Simulation summary

Within DFT (r2SCAN), CsNaInBi (space group R3m) is found to have an average electron effective mass of 0.35 m₀.
C3BrN (space group P21/m) (at 8 GPa) was studied in HSE06+D3, where its average electron effective mass equals 0.68 m₀.
Within hybrid DFT (HSE06), ScF3 (space group P63/mmc) (on the lattice of YF3) (remark: doubtful) is found to have an average electron effective mass of 4.51 m₀.
Within DFT-PBEsol, a sheet of HfSn2S6 (+4.8% biaxial strain in its plane) is found to have an average electron effective mass of 1.16 m₀.
KHSe (space group Cc) was studied in DFT-PBEsol, where its average electron effective mass equals 0.45 m₀.
Within rVV10, C9H7N3OSe (space group P-1) (remark: doubtful) is found to have an average electron effective mass of 5.08 m₀.
Within GLLB-SC, B6As5Sb (space group Pm) (remark: doubtful) is found to have an average electron effective mass of 0.30 m₀.
beta-FeSi2 (-3% biaxial strain in the (010) plane) was studied in hybrid DFT (HSE06) (remark: doubtful: two programs disagree under PBEsol), where its average electron effective mass equals 1.99 m₀.
Within HLE16, Tl4C2SeS5 (space group C2) (remark: doubtful) is found to have an average electron effective mass of 3.59 m₀.
H2Ca2O3 (space group P-3m1) (+1.6% uniaxial strain along [11-20]) was studied in GLLB-SC, where its average electron effective mass equals 0.58 m₀.
HP1-SiS2 (+2.4% shear strain between [010] and [100]) was studied in N12-SX, where its average electron effective mass equals 0.64 m₀.
C30H12O4 (space group P-1) was studied in HSE06+D3(BJ) (remark: doubtful), where its average electron effective mass equals 2.89 m₀.